First-principles data

[the Boltzmann equation for a metal (on r²SCAN's electron-phonon coupling, with PBEsol's spin-orbit correction)] B4Ta3 (Immm, No. 71), spin-orbit: if heavy: ρph(300 K) = 11.33 micro-ohm cm, ρph(300 K) along the best-conducting direction (r2SCAN, SOC-corrected where applicable) = 9.50 micro-ohm cm, resistivity anisotropy ρ_max/ρ_min (r2SCAN, with any spin-orbit correction) = 1.37, electron λ_mfp (300 K, r2SCAN, any SOC correction applied) = 10.7 nm, electron Drude lifetime τD at T = 300 K from r2SCAN, with spin–orbit correction if any = 13.0 fs, r2SCAN square-wire resistivity ρ (w = 8 nm, T = 300 K, any SOC correction included) = 20.6 micro-ohm cm
[r²SCAN] AlAs2Ge2LiSi5 (C2/m, No. 12): volumetric mass density = 3.32 g/cm^3, decomposition energy (negative if stable) = 46 meV per atom, cohesive energy = 4.01 eV atom⁻¹